Si2H6(a) → SiH3SiH2(a) + H(a) on Si-terminated t-WSi2(112) predosed to a coverage of 8.0 Cl atoms/nm², 1.24 nm² cell by optB88-vdW//rev-vdW-DF2 (remark: the same calculation in rev-vdW-DF2 missed its lab check on clean surfaces' barriers; the layer has a lower arrangement that the search missed; the saddle has no imaginary mode on a rigid slab; the surface itself rearranges; may include a further rebuilding of the surface; any barrier to entering the layer is left out) → E_a,app (from the gas-phase reactant) 0.44 eV
reaction Ir(Me-amd)(CO)2* → Ir(CH3NC(CH3)NCH2)(CO)2* + H* on Ir(111) precovered with 23.0 B per nm², 1.61 nm² cell, Me-amd: N,N'-dimethylacetamidinate by r2SCAN+rVV10//rev-vdW-DF2 (remark: the same calculation in rev-vdW-DF2 missed its lab check on clean surfaces' barriers; the surface itself rearranges; the layer rearranges into a lower form than its reference; the search may have missed a lower arrangement of the layer) → E_a,app (from the gas-phase reactant) -1.99 eV
surface reaction Ru(acac)2(CO)2* -> Ru(acac)(CO)2* + acac* on the (0001) surface of Ru precovered with 15.7 Zn per nm², 1.59 nm² cell, acac: acetylacetonate by RPBE//rev-vdW-DF2 (remark: DFT didn't follow the whole path) → E_a,app (from the gas-phase reactant) 2.21 eV
reaction AlH3(N(CH3)3)* → AlH3* + N(CH3)3* on Al-terminated Al3Ti(110) precovered with 6.4 I per nm², 1.4 nm² cell by rev-vdW-DF2 (remark: this method missed its lab check on clean surfaces' barriers; the layer has a lower arrangement that the search missed; any barrier to entering the layer is left out; only an estimate, as no saddle converged) → E_a,app (from the gas-phase reactant) -0.33 eV
decomposition of surface-bound N$_{2}$H$_{4}$ to surface-bound NH$_{2}$NH and H on Mo(110) with 7.1 coadsorbed CO per nm², 1.12 nm² cell by rev-vdW-DF2 (remark: this method missed its lab check on clean surfaces' barriers; any barrier to entering the layer is left out) → E_a,app (from the gas-phase reactant) -1.25 eV
the reaction Ni(CH2CHCH2)2* → Ni(CH2CHCH2)(CH2CHCH)* + H* on Al/Ni-terminated NiAl(110) precovered with 2.1 CH2CHCH2 per nm², 0.94 nm² cell by rev-vdW-DF2 (remark: this method missed its lab check on clean surfaces' barriers; any barrier to entering the layer is left out) → E_a,app (from the gas-phase reactant) -0.05 eV
SiBr3N(CH3)2* → SiBr2N(CH3)2* + Br* on the Si-terminated Mo5Si3(110) surface by RPBE//rev-vdW-DF2 → E_a,app (from the gas-phase reactant) 0.98 eV
surface reaction SiH3N(CH3)2(a) → N(CH3)2(a) + SiH3(a) on Si-terminated TaSi2(10-12) with Ta preadsorbed at 17.7 atoms nm⁻², 1.53 nm² cell by r2SCAN+rVV10//rev-vdW-DF2 (remark: the same calculation in rev-vdW-DF2 missed its lab check on clean surfaces' barriers; the layer has a lower arrangement that the search missed; further bonds break past the saddle) → E_a,app (from the gas-phase reactant) -3.81 eV